Calculated properties

## gas-phase reaction BH2(OtBu) → BH + tBuOH
transition-state theory on ωB97M-V//PBE0-D3(BJ) results
remark: not checked against measurements; the saddle lies below the separated products
log10 of the high-pressure-limit unimolecular rate constant k∞ in s⁻¹ at 200 °C: -36.7
log10 of the high-pressure-limit unimolecular rate constant k∞ in s⁻¹ at 300 °C: -27.1
log10 of the high-pressure-limit unimolecular rate constant k∞ in s⁻¹ at 400 °C: -20.7

## aqueous conversion of [Ca(C2H3O2)(H2O)6]⁺ (dodecahedral, singlet, ligand bound by 2 carboxyl O) to [Ca(C2H3O2)(H2O)7]⁺ (square antiprismatic, singlet, ligand bound by 1 carboxyl O), balanced by liquid water; ligand, in any protonation state: acetate
ωB97M-V/SMD//B3LYP-D4 with 12 explicit outer waters and a learned potential's vibrations results
remark: not checked against measurements; unsure by about 10 kJ/mol
standard ΔG at 25 °C: 14.0 kJ mol⁻¹

## the reaction N2H4* → NH2NH* + H* on N-terminated ε-TaN(10-11)
rev-vdW-DF2 results
remark: not checked against measurements
energy change of the surface reaction, each species adsorbed on its own: -1.47 eV

## N dopant at the O site of amorphous In-Zn-O with cation ratio In:Zn = 1:2, EF = EC, relative to ½N2 and ½O2, O site with Zn neighbors at 1.88, 1.92, 1.94 and 2.12 Å in the pristine host
HISS results
remark: a learned potential made the glass; not checked against measurements, and a related check on crystals missed; one site in one model
energy of formation for charge state +1: 5.84 eV
energy of formation for charge state -1: 4.12 eV

## Pca2₁ HfO2 with 6.25% Al on cation sites, compensated by vacancies on 1.56% of O sites, (001) film, +1% biaxial strain, Hf30Al2O63 SQS cell, homogeneous polarization switching via Pbcm with O crossing the cation planes
HSE06 on r2SCAN+rVV10 geometries results
calculated band-gap energy (at the transition state): 5.11 eV

## layered hexagonal phase of AlN with a chromium cation fraction of 25%, constrained to stay flat, zero stress, one Al36Cr12N48 special quasirandom structure (SQS)
r2SCAN meta-GGA results
remark: not checked against measurements; a structure has almost no gap, so the k-mesh may be too coarse; an electronic state is unsure
E − Ewz: 60.8 meV per formula unit

## GaEt3 adsorbed on fluorinated α-Al2O3(0001), with 15.3 bridging F per nm², undissociated, 0.73 molecules/nm²
r2SCAN+rVV10 results
surface deformation energy: 0.00 eV
adsorbate strain energy (distortion/interaction analysis): 0.01 eV
interaction energy of the strained adsorbate and surface in the distortion/interaction analysis: -0.58 eV
nonlocal vdW term of the adsorption energy: -0.44 eV

## vacancy-compensated Ti-doped zinc-blende Al0.75Sc0.25N (Ti on 12.5% and vacancies on 4.17% of cation sites), zero stress, one Al28Sc12Ti6N48 special quasirandom structure (SQS)
r2SCAN+rVV10 results
effective coordination number (ECN) of Al: 4.0
mean bond length around Al: 1.907 angstrom
effective coordination number (ECN) of Sc: 3.9
mean bond length around Sc: 2.072 angstrom
effective coordination number (ECN) of Ti: 3.7
mean bond length around Ti: 1.903 angstrom